Computed values

DFT-PBEsol predicts that Ti4WC5 [R-3m] (+1% uniaxial strain along [0001]) has a mean transverse normal strain of -0.224 %.
DFT-PBE gives NdCuMnSn2 [P4/nmm] a formation enthalpy of -0.33 eV/atom.